First-principles data

bare Cu(100), ordered monolayer of the phosphonic acid C18H39O3P (R-PO(OH)2 → RPO3* + H2, R = octadecyl), 4.51 molecules per nm², 2 per cell by rev-vdW-DF2 (remark: not checked against measurements) => average reaction energy per adsorbate (uncoated surface and gas as reference, negative = favourable) -2.42 eV, energy change per unit area on reaction of the gas with the uncoated surface (negative if energy is released) -10.9 eV/nm², work function of the surface without the monolayer 4.81 eV
W(110) (clean surface), ordered monolayer of the alcohol C18H38O (R-OH → RO* + ½ H2, R = octadecyl), coverage 3.54 molecules nm⁻², 1 per surface cell by optB88-vdW on rev-vdW-DF2 geometries (remark: not checked against measurements) => average reaction energy per adsorbate (uncoated surface and gas as reference, negative = favourable) -3.72 eV
hydroxyl-covered (0001) plane of α-phase Al2O3 with 15.3 × 10¹⁴ bridging OH groups per cm², ordered monolayer of the silanetriol C6H8O3Si (O-H* + R-Si(OH)3 → O-Si(OH)2R* + H2O, R = phenyl), coverage 3.41 molecules nm⁻², 2 per surface cell by optB88-vdW on rev-vdW-DF2 geometries (remark: not checked against measurements; the silanes aren't cross-linked) => average reaction energy per adsorbate (uncoated surface and gas as reference, negative = favourable) -0.71 eV
pristine m-HfO2(-111), ordered monolayer of the carboxylic acid C9H18O2 (R-COOH → RCOO* + H*, R = octyl, H* on a surface anion), coverage 4.58 molecules nm⁻², 2 per surface cell by rev-vdW-DF2 (remark: not checked against measurements) => average reaction energy per adsorbate (uncoated surface and gas as reference, negative = favourable) -2.62 eV, energy change per unit area on reaction of the gas with the uncoated surface (negative if energy is released) -12.0 eV/nm²
bare monoclinic WO3(001), ordered monolayer of the phosphonic acid C4H11O3P (R-PO(OH)2 → RPO3H* + H*, R = butyl, H* on a surface anion), 1.84 molecules per nm², 1 per cell by BEEF-vdW on rev-vdW-DF2 geometries (remark: not checked against measurements; protons moved, so the layer isn't quite the equation's product) => average reaction energy per adsorbate (uncoated surface and gas as reference, negative = favourable) -1.70 eV
Mo(110) (clean surface), ordered monolayer of the alkyne C6H10 (R-C≡CH → RCC* + ½ H2, R = butyl), coverage 4.09 molecules nm⁻², 2 per surface cell by r2SCAN+rVV10 on rev-vdW-DF2 geometries (remark: not checked against measurements) => average reaction energy per adsorbate (uncoated surface and gas as reference, negative = favourable) -3.88 eV, work function of the surface without the monolayer 4.77 eV